Crystal & System & Method & Remark & Result \\
\hline
SiI$_3$* → SiI$_2$* + I* on the Si-terminated C54-TiSi$_2$(111) surface & - & harmonic transition-state theory on optB88-vdW//rev-vdW-DF2 & the same calculation in rev-vdW-DF2 missed its lab check on barriers & lg(k$_{fwd}$/s⁻¹) at 200 °C 11.6; lg(k$_{fwd}$/s⁻¹) at 300 °C 11.7; lg(k$_{fwd}$/s⁻¹) at 400 °C 11.8; log10 of the reverse rate constant in s⁻¹ at 300 °C, per site at unit coverages 10.2 \\
amorphous SiO2 with 4.1 OH per nm² & reaction O-H* + HfCl4 → O-HfCl3* + HCl at a full inhibitor layer of butyltrihydroxysilane (bound by Si(nBu)(OH)3 + H* → SiC4H11O2* + H2O; 2.8 per nm²), 1.45 nm² cell, gas at 10 Pa & transition-state theory on HSE06-D3(BJ)//r2SCAN+rVV10 & not checked against measurements; one patch of a glass that a learned potential made; the slab has a lower form; with estimated vibrations & log10(r$_{net}$ / s⁻¹) per site at 150 °C, competing reactions neglected -1.6; log10(r$_{net}$ / s⁻¹) per site at 250 °C, competing reactions neglected 1.1; log10(r$_{net}$ / s⁻¹) per site at 350 °C, competing reactions neglected 2.5 \\
rhombohedral InGaZnO$_4$ (R3m) with Ta substituting for 25% of the Zn (3.1×10²¹ dopants per cm³) & crystal with separate Ga and Zn layers, neutral dopants in a periodic supercell, undoped r2SCAN lattice parameters, C$_s$ site symmetry, without SOC & LAK on r2SCAN geometries & not checked against measurements; another form is close in energy, and other methods may prefer it & rigid-band E$_F$ − E$_{CBM}$ of the pure host at equal electron concentration 2.663 eV; Fermi-level density of states N(E$_F$) for the same number of electrons in rigid host bands 5.5e+21 per eV per cm³ \\
amorphous In-Ga-Zn-O (In:Ga:Zn = 1:1:2) & metal with a share of the trapped electrons at an O vacancy (charge 0) & r2SCAN ΔSCF & not checked against measurements; a learned potential made the glass; some sites may ionize in a larger cell; most sites include a lasting rearrangement of the glass & mean Zn 2p core-level binding-energy shift over 5 Zn sites (relative to the Zn mean in the defect-free film) -0.12 eV; minimum Zn 2p core-level binding-energy shift over 5 Zn sites (relative to the Zn mean in the defect-free film) -0.42 eV; shift in Zn 2p core-electron binding energy (ΔCEBE) from the Zn average of the film without defects, maximum of 5 zinc sites 0.28 eV; intersite spread in the chemical shift of the Zn 2p photoelectron binding energy (1σ, restricted to the 5 sites where that atom is Zn) 0.32 eV \\
amorphous In-Ga-Zn-O (In:Ga:Zn = 1:3:2) & Ga atom (neighbours O at 1.80, 1.82 and 1.85 Å; H at 1.67 Å; nearest metal Ga at 2.83 Å; 1.67 Å from the defect) at an O vacancy holding one H (charge +1; as H on metal; the missing O was bonded to 2 Ga and 1 Zn; nearest metals Ga at 2.0 Å, Ga at 2.0 Å, Zn at 2.9 Å, Ga at 3.2 Å and Ga at 3.3 Å) & r2SCAN & not checked against measurements; a learned potential made the glass; without the cell's charged background, about 0.2 eV higher per unit of positive charge; with the core hole its sign may differ & Ga 1s BE shift (initial state only) vs. mean Ga BE of the defect-free film 0.80 eV; initial-state Ga 1s core-level binding energy shift relative to the same atom in the defect-free structure 0.76 eV \\
F-terminated Si(100)-(2×1), one F per dimer atom & etch step (*Ge)2SiF2 + F2(g) → (*Ge)SiF3 + *GeF (F2 breaking the Si-Ge back bond; once the site has reacted with 1 F2; Ge in place of three of the site's Si neighbours), 1.18 nm² supercell & ωB97M-V//r2SCAN+rVV10 & not checked against measurements; a ligand bridges two atoms, which the equation doesn't show & product energy with respect to the separated reactants -7.12 eV \\
O$_3$ on the diamond (100) (2×1) reconstructed surface with each dimer atom capped by one H & molecular adsorption, coverage 0.99 nm⁻² & r2SCAN+rVV10 & not checked against measurements; the gap nearly closes, so it's sensitive to the cell and method & energy of adsorption, negative when adsorption is favorable -0.43 eV \\
SiMeCl3 adsorbed on bare Ir(111) & molecular adsorption, coverage 0.98 nm⁻² & rev-vdW-DF2 & the same calculation in r2SCAN+rVV10 missed its lab check; at best metastable, as a reacted form is lower in r2SCAN+rVV10 & energy of adsorption, negative when adsorption is favorable -0.50 eV \\
amorphous In-Ga-Zn oxide (In:Ga:Zn = 1:1:4) & O atom (neighbours Zn at 1.93 Å (which has 4 O), Zn at 1.95 Å (4 O), Zn at 1.99 Å (4 O), Zn at 2.03 Å (3 O); 2.96 Å from the defect) at an O vacancy (charge 0; the missing O was bonded to 1 In, 1 Ga and 1 Zn; nearest metals In at 1.1 Å, Zn at 1.8 Å, Ga at 2.9 Å, Zn at 3.1 Å and Zn at 3.3 Å), 1 eV broadening, energy scale calibrated to ZnO's measured peak & r2SCAN with half a core hole & not checked against measurements; a learned potential made the glass & absorption cross-section at the only O K-edge peak 1.25 Mb \\
otherwise H-terminated 4H-SiC(11$\bar{2}$0) & band of the bend of SiH bonded to three C (mixed with the motion of the slab's own bonds; skeletal bend at C bonded to four Si; the 2nd highest in wavenumber of 3 such; 8 modes per cell) at the reacting site after the step SiH4(g) → SiH3* + H* (at two bonded surface atoms (bare Si and bare C)), 1.1 nm² surface cell & rev-vdW-DF2 & not checked against measurements; the product may have lower forms; less sure, as it couples to atoms that were held & per-cell infrared absorption intensity for light polarized normal to the surface 20 km/mol \\
the reaction AlHCl* → AlCl* + H* on Al-terminated RuAl(100) & - & RPBE//rev-vdW-DF2 & this method puts whole depositions too far uphill & reaction energy E$_{rxn}$, non-interacting separate adsorbates 0.54 eV \\
MFM capacitor at V = 0 (film: Pca21 Hf$_{0.5}$Zr$_{0.5}$O$_2$ (111), both electrodes: Ru (0001)) & 6 cation planes thick, ordered alloy, hcp Ru strained to fit the film, abrupt single-domain model, polarization counted from cubic fluorite, with Ta in place of all the outermost cations and 1/2 O added for each outermost cation at its top interface, polarized toward the top interface & RPBE on r2SCAN+rVV10 geometries & the same calculation in HSE06 missed its lab check; the film became distorted at an interface & φ$_{Bn}$ at the interface where P points from the electrode into the film 1.53 eV; n-type SBH (polarization into the interface) 1.14 eV; hole Schottky barrier height with polarization pointing away from the interface 2.59 eV; hole Schottky barrier height with polarization pointing toward the interface 2.98 eV \\